Calculated properties

| formula | system | theory | remark | result |
|---|---|---|---|---|
| corundum (Al$_{2}$O$_{3}$) | substitutional carbon impurity at the oxygen site, neutral, 2 unpaired electrons | DFT (r2SCAN) | - | on-site force constant of C (softest direction) 7.0 eV/Å²; on-site force constant of C (intermediate direction) 16.6 eV/Å²; on-site force constant of C (stiffest direction) 30.6 eV/Å² |
| interstitial O in amorphous Ga2O3 | - | hybrid DFT (HSE06) | a learned potential made the glass; not checked against measurements; a lower hop is often missed | standard deviation over sites of the lowest single-hop barrier (charge -2, the spare oxide ion moves on) 0.42 eV |
| amorphous gallium zinc oxide with an atomic Ga:Zn ratio of 1:1 | O atom (bonded to 2 Ga and 2 Zn at 1.88 to 2.26 Å), defect-free, quenched sample 5 | r²SCAN with semicore states | such values missed their lab check; a learned potential made the glass | quadrupole coupling C_Q of ¹⁷O 4.16 MHz |
| short-circuited Mo(110)/ZrO$_{2}$(001)/Mo(110) capacitor with a polar Pca2_1 film | 8 cation planes thick, bcc Mo strained to fit the film, abrupt single-domain model, polarization counted from cubic fluorite, with 1/2 F added for each outermost cation at its top interface, polarized toward the top interface | PBEsol with a finer k-mesh on r²SCAN+rVV10 geometries | not checked against measurements; includes any change in the interface's reconstruction | energy change from the stoichiometric interface (relative to F2 at 0 K, uncorrected) -3.95 eV per F added |
| AlAs | complex of a substitutional beryllium impurity at the aluminum site and a substitutional oxygen impurity at the arsenic site, charge 0, C3v symmetry, local vibrational mode: the highest of 7, 2-fold degenerate | DFT (r2SCAN) | - | share of the mode's kinetic energy (on the defect's Be) 0.92; share of the mode's kinetic energy (on an As 2.22 Å from the defect's Be, the highest in share of 3 such) 0.02; share of the mode's kinetic energy (on an As 2.22 Å from the defect's Be, the 2nd highest in share of 3 such) 0.02; share of the mode's kinetic energy (on an As 2.22 Å from the defect's Be, the 3rd highest in share of 3 such) 0.02 |
| amorphous InGaZnO4 with 6.9 OH per nm² | W atom (in F4W; bonded to 4 F, and to 2 O of the surface) of the adsorbed product of the step O-H* + O-WF5* → (O)2WF4* + HF (earlier: WF6 binds at O-H and loses F as HF), coverage 0.86 per nm² | r²SCAN on r²SCAN+rVV10 geometries | one small patch, and a learned potential made the glass; the surface is metastable, as it has a lower form; the product may have lower forms; less sure, as electrons probably drifted into a level that the hole pulls down | Bader charge of W (with the core hole, counting its charge) 3.10 e; adsorbate's gain of Bader electrons with the core hole (which overstates the charge transfer) 0.70 |
| SiO$_{2}$ layer on the 4H-SiC(11$\bar{2}$0) surface | Si atom (bonded to 2 O at 1.60 to 1.90 Å, 1 C at 1.90 Å and 1 Si at 2.44 Å; 1.6 Å from the defect's centre; 0.6 Å into the amorphous SiO2 from the interface) at an O vacancy with added H (charge +1; 0.7 Å into the amorphous SiO2 from the interface) in a stack | HSE06 ΔSCF | atoms' shifts narrowly missed their lab check; one small model of the interface; the passivant doesn't stay bonded at the defect; the frozen core made Si's shifts 12% too large in test molecules | core-level Si 2p binding-energy shift (relative to the same atom without the defect) 0.65 eV |
| amorphous HfO2 with 6.7 OH per nm² | band of the antisymmetric Hf-O stretch of OH bonded to two Hf (one mode per cell) at the reacting site after the step O-H* + HfCl4 → O-HfCl3* + HCl, 1.2 nm² cell | DFT-PBEsol | such values missed their lab check in r2SCAN+rVV10; one small patch, and a learned potential made the glass; the product may have lower forms | harmonic wavenumber 516 cm-1 |
| GaP | phosphorus-on-gallium antisite defect, net spin 0 μB at charge +2 and 1 μB at charge +1 | DD-r²SCAN | such values missed their lab check | vertical emission energy if radiative (electron capture at charge +2) 0.98 eV; vertical photoionization energy (electron release from charge +1) 1.84 eV; vertical emission energy if radiative (hole capture at charge +1) 0.51 eV; vertical photoionization energy (hole release from charge +2) 1.37 eV |
| the gas-phase abstraction Rh(EtCp)(chd) + H → Rh(cyclo[CH2CHCHCHCHCH])(EtCp) + H2 | chd: 1,3-cyclohexadiene | ωB97X-D3(BJ) | - | reaction entropy at 298 K and 1 bar 27.9 J/(mol K); zero-point contribution to the reaction enthalpy -8.9 kJ/mol |
| Q³ α-cristobalite SiO$_{2}$(101) surface (4.9 SiOH nm⁻²) | band of the Hf-O stretch of OH bonded to Hf (mixed with the bend of OH bonded to Hf; the 2nd highest in wavenumber of 3 such; one mode per cell) at the reacting site before the step Hf-O-H* + AlMe3 → Hf-O-AlMe2* + CH4 (earlier: HfCl4 binds at O-H and loses Cl as HCl, then H2O replaces the grafted group's Cl with OH, releasing HCl (three times)), 1.6 nm² cell | DFT-PBEsol | - | mean length of the stretching bonds 1.993 Å |
| h-BN | boron-on-nitrogen antisite defect, net spin 0 μB at charge 0 and 1 μB at charge -1 | HSE06 + one-dimensional multiphonon theory | other routes probably dominate; depends on where the coupling is taken; such values missed their lab check badly, and real capture can be far faster | direct multiphonon capture cross-section at 300 K (electron capture at charge 0) 2.2e-23 cm²; direct multiphonon capture cross-section at 150 K (electron capture at charge 0) 2e-23 cm²; direct multiphonon capture cross-section at 450 K (electron capture at charge 0) 3.2e-23 cm²; direct multiphonon capture coefficient at 300 K (electron capture at charge 0) 2.3e-16 cm³/s; activation energy of the capture cross-section near 300 K (electron capture at charge 0) 0.02 eV |
| the aqueous cleavage of the Si-H bond of Si(GeH3)3-H (a cluster model of SiGe) by OH⁻ with N(CH3)4⁺ | 3 further explicit waters, etchant at 1 mol/L, its parts already together, associative path | ωB97M-V/C-PCM//B3LYP-D4 | this method missed its lab check; the change with temperature is unreliable | log10 of the Eyring rate per bond in s⁻¹ (80 °C, 1 mol/L of preassociated etchant) -1.3 |
| intermediate of acidic H$_{3}$O⁺ hydrolysis breaking the Si–N bond of the SiCN model cluster Si(OH)$_{3}$-N(CH$_{3}$)SiH$_{3}$ in water | 3 further explicit waters, etchant at 1 mol/L, associative path; at this point: adduct | ωB97M-V/SMD//B3LYP-D4 | - | Si-N Wiberg bond order (bond to the leaving group) 0.44; intrinsic atomic orbital charge on the central Si 1.85 e; intrinsic atomic orbital charge on the leaving N -0.78 e |
| gas-phase reaction Ru(acac)2(CO) + SiH3OH → RuH(OSiH3)(acac)2(CO) | second reactant: a molecular model of a lone silanol, in its smallest model; surface modeled: silica; acac: acetylacetonate | PW6B95-D3(BJ)//ωB97X-D3(BJ) | not checked against measurements | activation enthalpy at 298 K (from separated reactants, singlet path) 121.4 kJ/mol |
| an O vacancy near the interface of amorphous HfO2 on amorphous In2O3 | 4.1 Å into the amorphous HfO2 from interface 1, at a site bonded to 4 Hf | hybrid DFT (HSE06) | one site in one model; one charge is only metastable; the defect moves or rebonds away from this site; a lower structure may be missing; this method missed its lab check; includes rebonding | mass-weighted displacement ΔQ between the charge states (+2/0) 25.3 amu^½ Å |